Q: What does DFT (PBEsol) give for Ti$_4$InN (P2$_1$/m, monoclinic)?
A: The density of states within about 0.4 eV of the Fermi energy is 0.878 states/eV per atom.

Q: What does PET-OMat-S (machine-learned potential) give for a neutral Ni-on-Fe antisite (site 1 of 2) in Fe3PtNi12 (Pmmm) (32-atom cell, from the pure elements)?
A: The E$_{form}$ is 0.34 eV.

Q: What does MS0 give for a substitutional As impurity at the Te site (As$_{Te}$) (site 4 of 8) in Mg$_3$Cd$_5$Te$_8$ (Pm, monoclinic) (1 in 16) (remark: doubtful: it includes the strain energy of another functional's geometry)?
A: The ΔE$_{sub}$ is 1.84 eV.

Task: estimate the HSE06 hybrid DFT result for a (010)-oriented surface of Ti$_4$TaRu (C2/m, monoclinic) (11.1 Å film).
Answer: density of states within about 0.2 eV of the Fermi energy 0.731 states/eV per atom

Task: estimate the DFT-LDA result for KGaSe$_2$ (C2/c, monoclinic).
Answer: hole effective mass m$_h$* harmonically averaged over directions 0.983 mₑ

Q: What does HSE06 hybrid DFT give for a (10-11)-oriented surface of RaAs$_2$O$_6$ (P-31m, trigonal) (7.0 Å film)?
A: The surface formation energy is 0.34 J m⁻².

Q: What does r2SCAN meta-GGA give for B$_4$C (Cm, monoclinic)?
A: The lattice parameter a is 8.753 Å, the unit cell dimension b is 5.595 Å and the lattice constant c is 5.045 Å.

Task: estimate the DFT (PBEsol) result for N substituting for O (next to 2 W) in IrWO5 (Amm2) (10% N) (remark: doubtful: this method may have relaxed the cell to another structure than the given one).
Answer: density of states within about 0.4 eV of the Fermi energy 0.249 states/eV per atom